When the gas-phase reaction GeCl3(NSi2H6) → GeCl3 + NSi2H6 (NSi2H6: disilylamido) is calculated with PBE0-D3(BJ) (remark: not checked against measurements), the bond-breaking enthalpy at 298 K is 358.9 kJ/mol and the reaction entropy ΔSr (298 K, 1 bar) is 201 J/(mol K).
We ran ωB97X-D3(BJ) on gaseous TeO(OH)⁻ (singlet, anion of: hydroxooxotellurium) and found that its charge on the Te atom from Hirshfeld population analysis (HPA) is -0.10 e, its Hirshfeld charge on the terminal O atom bonded to the central Te is -0.60 e and its Hirshfeld partial charge of the OH fragment is -0.30 e.
When dicarbonyl(methylcyclopentadienyl)(nitrosyl)molybdenum adsorbed on a full inhibitor layer of (dimethylamino)trimethylsilane (bound by SiMe3(NMe2) + H* → SiC3H9* + C2H7N; 2.7 per nm²), less one molecule per cell, on amorphous Al2O3 with 7.2 OH/nm² (1.11 nm² surface unit cell) is calculated with transition-state theory on HSE06-D3(BJ)//r2SCAN+rVV10 (remark: not checked against measurements; one patch of a glass that a learned potential made; the slab has a lower form; with estimated vibrations), the Arrhenius activation energy for molecular desorption (250 °C) is 0.87 eV, the log10 k_des (k_des in s⁻¹) for desorption of the intact molecule at 150 °C is 9.2, the log10 k_des (k_des in s⁻¹) for desorption of the intact molecule at 250 °C is 11.2 and the log10 k_des (k_des in s⁻¹) for desorption of the intact molecule at 350 °C is 12.6.
When Pca2₁ ZrO2 with 3.12% Sr on cation sites, compensated by vacancies on 1.56% of O sites ((111) film, in-plane biaxial strain +2%, a single quasi-random Zr31SrO63 configuration) is calculated with r2SCAN+rVV10, the ECN of Sr is 6.3, the average bond length of Sr is 2.457 Å, the ECN of Zr is 6.5, the average bond length of Zr is 2.150 Å, the ECN of O is 3.3 and the average bond length of O is 2.152 Å.
We ran DD-PBE0 on HSE06 geometries on a Zr vacancy defect in monoclinic zirconium oxide (-3 charge state, S = 1/2, symmetry close to C1) (remark: this charge is never the stable one) and found that its net unpaired spin on all oxygen atoms combined is 1.02 electrons and its net unpaired spin on all zirconium atoms combined is -0.02 electrons.
When (1-ethyl-1,4-cyclohexadiene)(ethylbenzene)ruthenium adsorbed on a full inhibitor layer of acetic acid (bound by AcOH + NH2* → C2H3O2* + NH3; 4.3 per nm²) on amorphous Si3N4 with 4.3 NH2 and 4.3 NH per nm² (1.16 nm² cell, gas at 10 Pa) is calculated with transition-state theory on r2SCAN+rVV10 (remark: not checked against measurements; crowded by its periodic images; one patch of a glass that a learned potential made; the slab has a lower form; with estimated vibrations), the log₁₀ of the equilibrium fractional surface coverage of the undissociated molecule at 250 °C, reactions excluded is -6.8.
We ran ωB97M-V/SMD//B3LYP-D4 with no outer waters on the aqueous conversion of [Ru(OH)4(H2O)2] (octahedral, triplet) to [Ru(OH)4(H2O)] (trigonal bipyramidal, singlet) (balanced with H2O(l)) (remark: not checked against measurements) and found that its ΔG° at 25 °C is -3.7 kJ/mol.
When Zn(C2H5)2F(ads) → Zn(C2H5)2(ads) + F(ads) on the Ru(0001) surface is calculated with RPBE//rev-vdW-DF2 (remark: only an estimate, as no saddle converged; a reactant or product has no intact minimum; further bonds break past the saddle; the top lies below the separated reactants or products), the reaction barrier measured from the adsorbed reactant is -0.19 eV.
We ran ωB97M-V//ωB97X-D3(BJ) on the reactant complex of the gas-phase abstraction IrCl3 + H → IrCl2 + HCl (quartet) (remark: not checked against measurements; strong spin-orbit coupling is left out) and found that its H − H(separated reactants) at 298 K is -211.2 kJ/mol.
We ran r²SCAN on a Ga atom (neighbours O at 1.79, 1.85, 1.89 and 1.92 Å; nearest metal Zn at 2.82 Å; 4.07 Å from the defect) at an O vacancy holding one H (charge 0; as H on metal; the missing O was bonded to 1 In, 1 Ga and 1 Zn; nearest metals Zn at 1.7 Å, In at 2.0 Å, Ga at 2.4 Å, Ga at 3.4 Å and Ga at 3.6 Å) in a-InGaZnO4 (cooling rate 3 K/ps) (remark: a learned potential made the glass; this form is never the stable one in HSE06) and found that its s-like net spin within the atom's PAW radius is 0.002 electrons, its p-electron spin moment of the atom within its PAW sphere is 0.002 electrons and its d contribution to the atomic spin moment inside the PAW sphere is 0.001 electrons.
We ran ωB97M-V//ωB97X-D3(BJ) on the gas-phase dissociation SiMe(OEt)3⁺ → SiMe(OEt)2 + OEt⁺ (rearranged) (remark: not checked against measurements) and found that its fragmentation energy at 0 K is 2.29 eV.
We ran ωB97M-V without VV10//ωB97X-D3(BJ) on gaseous SnH2(thf) (name: dihydrido(tetrahydrofuran)tin) (remark: not checked against measurements) and found that its mean static electronic polarisability is 15.2 Å³.
When the aqueous oxidation of the Ge-H bond of GeF3-H by peracetic acid (3 further explicit waters, etchant at 1 mol/L, multistep oxidation) is calculated with ωB97M-V/C-PCM//B3LYP-D4 (remark: this method missed its lab check; probably too high, as this functional overestimates saddles with a long O-O bond), the Gibbs energy of the third transition state relative to the separated reactants (Ge-O forms, H-O forms, Ge-H breaks, O-O breaks and 2 H transfers, 25 °C) is 110.4 kJ/mol.
When the aqueous cleavage of the Sn-O bond of Sn(OH)3-OZn(OH)(H2O)2 (a cluster model of an oxide of In, Ga, Zn or Sn, such as IGZO or ITO) by HF (3 extra explicit H2O, [etchant] = 1 M, incoming ligand coordinates to the metal first) is calculated with ωB97M-V/SMD//B3LYP-D4 (remark: this method missed its lab check; the metal has fewer neighbors than in many solids, so may react far more easily than its film; the metal may hold too few waters; ωB97M-V's barriers on metals are below measured ones; forms with a further bridge, which can be much lower, were left out), the Δ‡G at 25 °C (greatest increase from the reactants or any preceding local minimum) is 62.7 kJ/mol and the common logarithm of the transition-state theory (TST) rate per bond per second in 1 molar etchant at 25 °C is 1.8.
We ran ωB97M-V//r2SCAN+rVV10 on the reaction Ga* + 3 F* + Zn(C2H5)2(g) → Ga vacancy + GaF2(C2H5)(g) + ZnF(C2H5)(g) at a top Ga atom (originally bonded to 5 F) on GaF3(01-12) at its fivefold site (2.01 nm² cell) (remark: r2SCAN+rVV10 missed its lab check on which materials etch) and found that its overall reaction energy per removed atom is 3.82 eV.
We ran rev-vdW-DF2 on the ring-opening step C6(ring, ad) → C6(chain, ad) at the Mo(110) surface (chain-C6: a chain of bare carbon atoms, ring-C6: a ring of bare carbon atoms) (remark: not checked against measurements) and found that its reaction energy with each species adsorbed separately is -1.12 eV.